First-principles data

MgTi2Pd4Zn in R-3m | r2SCAN meta-GGA | EFG tensor eigenvalue V_zz for Mg: -0.06 ×10²¹ V/m² | EFG asymmetry (Mg): 0.00 | absolute value of eQV_zz/h at the magnesium nucleus: 0.313 MHz | frequency of the uppermost Mg NQR line: 0.094 MHz | EFG tensor eigenvalue V_zz for Ti: 0.25 ×10²¹ V/m² | EFG asymmetry (Ti): 0.00
tetragonal Zr2VZnN in P4/mmm | r2SCAN meta-GGA | EFG tensor eigenvalue V_zz for N: -1.63 ×10²¹ V/m² | EFG asymmetry (N): 0.00 | absolute value of eQV_zz/h at the nitrogen nucleus: 0.805 MHz | frequency of the uppermost N NQR line: 0.604 MHz
monoclinic La2Mn2Si2C in C2/m | r2SCAN meta-GGA | EFG tensor eigenvalue V_zz for La: -3.78 ×10²¹ V/m² | EFG asymmetry (La): 0.41 | absolute value of eQV_zz/h at the lanthanum nucleus: 18.8 MHz | frequency of the uppermost La NQR line: 3.97 MHz | EFG tensor eigenvalue V_zz for Mn: -2.39 ×10²¹ V/m² | EFG asymmetry (Mn): 0.90
monoclinic K2SrThSe4 in P2/m | r2SCAN+rVV10 | EFG tensor eigenvalue V_zz for Sr: 2.75 ×10²¹ V/m² | EFG asymmetry (Sr): 0.35 | absolute value of eQV_zz/h at the strontium nucleus: 20.3 MHz | frequency of the uppermost Sr NQR line: 3.35 MHz | EFG tensor eigenvalue V_zz for Th: 16.2 ×10²¹ V/m² | EFG asymmetry (Th): 1
tetragonal ScPd6As in P4/mmm | r2SCAN meta-GGA | EFG tensor eigenvalue V_zz for Sc: 0.61 ×10²¹ V/m² | EFG asymmetry (Sc): 0.00 | absolute value of eQV_zz/h at the scandium nucleus: 3.26 MHz | frequency of the uppermost Sc NQR line: 0.698 MHz | EFG tensor eigenvalue V_zz for As: 1.53 ×10²¹ V/m² | EFG asymmetry (As): 0.00
orthorhombic Ca3Ag2Au in Cmmm | r2SCAN meta-GGA | EFG tensor eigenvalue V_zz for Ag: -0.82 ×10²¹ V/m² | EFG asymmetry (Ag): 0.58
Y2RuRhAl in Imm2 | r2SCAN meta-GGA | EFG tensor eigenvalue V_zz for Rh: -16.3 ×10²¹ V/m² | EFG asymmetry (Rh): 0.49 | EFG tensor eigenvalue V_zz for Al: 4.15 ×10²¹ V/m² | EFG asymmetry (Al): 0.52 | absolute value of eQV_zz/h at the aluminum nucleus: 14.7 MHz | frequency of the uppermost Al NQR line: 4.21 MHz
FrHgPo in Immm | r2SCAN+rVV10 | EFG tensor eigenvalue V_zz for Fr: 8.71 ×10²¹ V/m² | EFG asymmetry (Fr): 0.87 | EFG tensor eigenvalue V_zz for Po: -61.1 ×10²¹ V/m² | EFG asymmetry (Po): 0.97
monoclinic Au5Zn in C2/m | r2SCAN meta-GGA | EFG tensor eigenvalue V_zz for Zn: -0.73 ×10²¹ V/m² | EFG asymmetry (Zn): 0.11 | absolute value of eQV_zz/h at the zinc nucleus: 2.15 MHz | frequency of the uppermost Zn NQR line: 0.644 MHz
Li2ThCl8 in C2/m | r2SCAN+rVV10 | EFG tensor eigenvalue V_zz for Li: 0.127 ×10²¹ V/m² | EFG asymmetry (Li): 0.39 | absolute value of eQV_zz/h at the lithium nucleus: 0.123 MHz | frequency of the uppermost Li NQR line: 0.063 MHz | EFG tensor eigenvalue V_zz for Th: -22.1 ×10²¹ V/m² | EFG asymmetry (Th): 0.19
tetragonal CuGaAlO4 in P4122 | r2SCAN+U | EFG tensor eigenvalue V_zz for Cu: -23.5 ×10²¹ V/m² | EFG asymmetry (Cu): 0.08 | absolute value of eQV_zz/h at the copper nucleus: 125 MHz | frequency of the uppermost Cu NQR line: 62.5 MHz | EFG tensor eigenvalue V_zz for Ga: -2.77 ×10²¹ V/m² | EFG asymmetry (Ga): 0.87
triclinic C20H22Br2I2N8O4S2 in P-1 | r2SCAN+rVV10 | EFG tensor eigenvalue V_zz for S: 2.14 ×10²¹ V/m² | EFG asymmetry (S): 0.58 | absolute value of eQV_zz/h at the sulfur nucleus: 3.59 MHz | frequency of the uppermost S NQR line: 1.89 MHz | EFG tensor eigenvalue V_zz for I: 126 ×10²¹ V/m² | EFG asymmetry (I): 0.01
cubic Sr2FeOsO6 in Fm-3m | r2SCAN+U | EFG tensor eigenvalue V_zz for Sr: 0.35 ×10²¹ V/m² | EFG asymmetry (Sr): 0.00 | absolute value of eQV_zz/h at the strontium nucleus: 2.55 MHz | frequency of the uppermost Sr NQR line: 0.425 MHz | EFG tensor eigenvalue V_zz for Fe: 1.43 ×10²¹ V/m² | EFG asymmetry (Fe): 0.00
monoclinic Na2MgNiF6 in P21/c | r2SCAN+U | EFG tensor eigenvalue V_zz for Na: -0.61 ×10²¹ V/m² | EFG asymmetry (Na): 0.31 | absolute value of eQV_zz/h at the sodium nucleus: 1.53 MHz | frequency of the uppermost Na NQR line: 0.777 MHz | EFG tensor eigenvalue V_zz for Mg: -0.127 ×10²¹ V/m² | EFG asymmetry (Mg): 0.87
Ca3Zn4In2 in C2/m | r2SCAN meta-GGA | EFG tensor eigenvalue V_zz for In: 16.0 ×10²¹ V/m² | EFG asymmetry (In): 0.17 | absolute value of eQV_zz/h at the indium nucleus: 298 MHz | frequency of the uppermost In NQR line: 49.5 MHz
rhombohedral TlYBi2O6 in R3 | r2SCAN meta-GGA | EFG tensor eigenvalue V_zz for Tl: 20.1 ×10²¹ V/m² | EFG asymmetry (Tl): 0.00 | EFG tensor eigenvalue V_zz for Y: 7.53 ×10²¹ V/m² | EFG asymmetry (Y): 0.00
hexagonal Nb2SiC in P63/mmc | r2SCAN meta-GGA | EFG tensor eigenvalue V_zz for Nb: 0.19 ×10²¹ V/m² | EFG asymmetry (Nb): 0.00 | absolute value of eQV_zz/h at the niobium nucleus: 1.43 MHz | frequency of the uppermost Nb NQR line: 0.239 MHz | EFG tensor eigenvalue V_zz for Si: -5.18 ×10²¹ V/m² | EFG asymmetry (Si): 0.00
cubic Sc6Mg2CS in Fm-3m | r2SCAN meta-GGA | EFG tensor eigenvalue V_zz for S: 0.00 ×10²¹ V/m²
RbAgFe2Br8 in P-3 | r2SCAN+U+rVV10 | EFG tensor eigenvalue V_zz for Fe: 0.52 ×10²¹ V/m² | EFG asymmetry (Fe): 0.12
LaCuZnSi2 in I-4m2 | r2SCAN meta-GGA | EFG tensor eigenvalue V_zz for La: 4.26 ×10²¹ V/m² | EFG asymmetry (La): 0.00 | absolute value of eQV_zz/h at the lanthanum nucleus: 21.2 MHz | frequency of the uppermost La NQR line: 4.54 MHz | EFG tensor eigenvalue V_zz for Cu: -1.96 ×10²¹ V/m² | EFG asymmetry (Cu): 0.00
BaLaON in Pmc21 | r2SCAN meta-GGA | EFG tensor eigenvalue V_zz for N: -1.08 ×10²¹ V/m² | EFG asymmetry (N): 0.15 | absolute value of eQV_zz/h at the nitrogen nucleus: 0.535 MHz | frequency of the uppermost N NQR line: 0.421 MHz
triclinic C12H21BrO3 in P-1 | r2SCAN+rVV10 | EFG tensor eigenvalue V_zz for Br: 65.8 ×10²¹ V/m² | EFG asymmetry (Br): 0.03 | absolute value of eQV_zz/h at the bromine nucleus: 491 MHz | frequency of the uppermost Br NQR line: 246 MHz
orthorhombic TlPSe2S in Immm | r2SCAN+rVV10 | EFG tensor eigenvalue V_zz for S: -19.9 ×10²¹ V/m² | EFG asymmetry (S): 0.68 | absolute value of eQV_zz/h at the sulfur nucleus: 33.4 MHz | frequency of the uppermost S NQR line: 17.9 MHz
monoclinic Zn2CoPoO6 in C2/c | r2SCAN+U | EFG tensor eigenvalue V_zz for Zn: -2.40 ×10²¹ V/m² | EFG asymmetry (Zn): 0.64 | absolute value of eQV_zz/h at the zinc nucleus: 7.07 MHz | frequency of the uppermost Zn NQR line: 1.98 MHz | EFG tensor eigenvalue V_zz for Co: 9.60 ×10²¹ V/m² | EFG asymmetry (Co): 0.84